Simulation summary

(101) surface of α-cristobalite SiO$_{2}$ with 4.9 single Si-OH groups per nm², reaction Mo(CO)6 → Mo(CO)5* + CO, 1.63 nm² supercell, gas pressure 10 Pa / transition-state theory on HSE06-D3(BJ)//r2SCAN+rVV10 (remark: not checked against measurements) / E$_{A}$ (Arrhenius) for volatile product desorption at 250 °C 0.11 eV / log10[k$_{des}$(product) (s⁻¹)] at 250 °C 12.7
bare (001) face of TiSi$_{2}$ in the C54 structure (Strukturbericht notation), reaction C4H7O* + H2O → butanal + OH* at a full inhibitor layer of butanal (bound by butanal → C4H7O* + H*; 3.8 per nm²), 1.57 nm² supercell, gas pressure 10 Pa / transition-state theory on r2SCAN+rVV10 (remark: this method missed its lab check on layers' densities and losses; the slab has a lower form) / E$_{A}$ (Arrhenius) for volatile product desorption at 250 °C 1.26 eV / base-10 logarithm of the Arrhenius A factor for release of the gaseous product from the surface, in s⁻¹, at 250 °C 17.6 / log10[k$_{des}$(product) (s⁻¹)] at 250 °C 5.5
(2×1)-reconstructed Si(100) with each dimer capped by one NH$_{2}$ and one H (NH$_{2}$ groups all on the same side of the row), reaction Ru(tmm)(CO)3 → Ru(tmm)(CO)2* + CO (Ru(tmm)(CO)3 = tricarbonyl(trimethylenemethane)ruthenium), 1.18 nm² supercell, gas pressure 10 Pa / transition-state theory on r2SCAN+rVV10 (remark: not checked against measurements) / E$_{A}$ (Arrhenius) for volatile product desorption at 250 °C 0.10 eV / base-10 logarithm of the Arrhenius A factor for release of the gaseous product from the surface, in s⁻¹, at 250 °C 13.8 / log10[k$_{des}$(product) (s⁻¹)] at 250 °C 12.9
amorphous HfO2 with 6.7 OH per nm², reaction [C6H6N]* + Hf(NO3)4 → NO3* + [C6H6N]Hf(NO3)3 at a full inhibitor layer of aniline (bound by aniline + OH* → C6H6N* + H2O; 4.2 per nm²), 1.19 nm² cell, gas at 10 Pa / transition-state theory on r2SCAN+rVV10 (remark: not checked against measurements; one patch of a glass that a learned potential made; with estimated vibrations) / E$_{A}$ (Arrhenius) for volatile product desorption at 250 °C 1.62 eV / base-10 logarithm of the Arrhenius A factor for release of the gaseous product from the surface, in s⁻¹, at 250 °C 21.3 / log10[k$_{des}$(product) (s⁻¹)] at 250 °C 5.7
amorphous MoO3 with 4.1 OH per nm² (a model of molybdenum's native oxide), carrying the product of O-H* + Ru(acac)2(CO)2 → O-Ru(acac)(CO)2* + Hacac, reaction Ru(acac)(CO)2* + H2 → RuH(CO)2* + Hacac, 1.46 nm² supercell, gas pressure 10 Pa / transition-state theory on r2SCAN+rVV10 (remark: not checked against measurements; one patch of a glass that a learned potential made; the precursor's own reaction is doubtful) / E$_{A}$ (Arrhenius) for volatile product desorption at 250 °C 1.12 eV / base-10 logarithm of the Arrhenius A factor for release of the gaseous product from the surface, in s⁻¹, at 250 °C 18.0 / log10[k$_{des}$(product) (s⁻¹)] at 250 °C 7.2
clean TiN(100), reaction [C6H5O3P]H* + Ru(EtCp)2 → [C6H5O3P]Ru(EtCp)* + EtCpH (Ru(EtCp)2 = bis(ethylcyclopentadienyl)ruthenium) at a full inhibitor layer of phenylphosphonic acid (bound by PhPO3H2 → PC6H6O3* + ½ H2; 4.5 per nm²), less one molecule per cell,, 1.78 nm² supercell, gas pressure 10 Pa / transition-state theory on optB88-vdW//r2SCAN+rVV10 (remark: not checked against measurements; with estimated vibrations) / E$_{A}$ (Arrhenius) for volatile product desorption at 250 °C 0.78 eV / log10[k$_{des}$(product) (s⁻¹)] at 250 °C 10.6
wurtzite CoO(0001) with 5.7 bridging OH per nm² (a model of cobalt's native oxide), reaction O-H* + MoO2Cl2 → O-MoO2Cl* + HCl at a full inhibitor layer of acetylacetone (enol) (bound by Hacac + OH* → C5H7O2* + H2O; 2.8 per nm²), less one molecule per cell,, 1.40 nm² cell, gas at 10 Pa / transition-state theory on optB88-vdW//r2SCAN+rVV10 (remark: not checked against measurements; other bonds change too; this method nearly closes the oxide's gap; with estimated vibrations) / E$_{A}$ (Arrhenius) for volatile product desorption at 400 °C 0.50 eV / log10[k$_{des}$(product) (s⁻¹)] at 400 °C 12.5
AlN(0001), with NH2 on three in four of the top Al atoms and NH3 on the rest, carrying the product of N-H* + RuCp2 → N-Ru(C5H5)* + CpH, reaction Ru(C5H5)* + H2 → RuH* + CpH, 1.00 nm² supercell, gas pressure 10 Pa / transition-state theory on HSE06-D3(BJ)//r2SCAN+rVV10 (remark: not checked against measurements; a structure isn't fully relaxed; the polar slab has an unscreened field; the reference surface relaxed to a lower form) / E$_{A}$ (Arrhenius) for volatile product desorption at 250 °C 1.92 eV / log10[k$_{des}$(product) (s⁻¹)] at 250 °C -0.5
pristine Mo(110), reaction C8H20NSi* + H2 → SiMe2(nBu)(NMe2) + H* at a full inhibitor layer of butyl(dimethylamino)dimethylsilane (bound by SiMe2(nBu)(NMe2) → SiC8H20N* + ½ H2; 2.0 per nm²), 1.54 nm² supercell, gas pressure 10 Pa / transition-state theory on rev-vdW-DF2//r2SCAN+rVV10 (remark: r2SCAN+rVV10 missed its lab check on layers' densities and losses) / E$_{A}$ (Arrhenius) for volatile product desorption at 250 °C 0.92 eV / log10[k$_{des}$(product) (s⁻¹)] at 250 °C 10.8
uncovered cubic TaN(100) in a distorted form, reaction C2H3O2* → CH3* + CO2 at a full inhibitor layer of acetic acid (bound by AcOH → C2H3O2* + ½ H2; 5.2 per nm²), 1.54 nm² of surface per supercell / transition-state theory on optB88-vdW//r2SCAN+rVV10 (remark: r2SCAN+rVV10 missed its lab check on layers' densities and losses; a structure isn't fully relaxed; the ideal slab's distortion is peculiar to this cell; with estimated vibrations) / E$_{A}$ (Arrhenius) for volatile product desorption at 250 °C 0.66 eV / log10[k$_{des}$(product) (s⁻¹)] at 250 °C 9.5
bare Cu(111), reaction C4H3S* + H2O → thiophene + OH* at a full inhibitor layer of thiophene (bound by thiophene → C4H3S* + ½ H2; 4.7 per nm²), 1.48 nm² cell, gas at 10 Pa / transition-state theory on optB88-vdW//r2SCAN+rVV10 (remark: r2SCAN+rVV10 missed its lab check on layers' densities and losses; the reference surface relaxed to a lower form; the surface rearranged as it relaxed) / E$_{A}$ (Arrhenius) for volatile product desorption at 250 °C 0.59 eV / log10[k$_{des}$(product) (s⁻¹)] at 250 °C 10.1
bare amorphous Al$_{2}$O$_{3}$ surface, reaction Ru(PhEt)(Et-chd) → Ru(PhEt)* + Et-chd (Ru(PhEt)(Et-chd) = (1-ethyl-1,4-cyclohexadiene)(ethylbenzene)ruthenium), 1.11 nm² supercell, gas pressure 10 Pa / transition-state theory on optB88-vdW//r2SCAN+rVV10 (remark: not checked against measurements; one patch of a glass that a learned potential made) / E$_{A}$ (Arrhenius) for volatile product desorption at 250 °C 1.07 eV / log10[k$_{des}$(product) (s⁻¹)] at 250 °C 6.5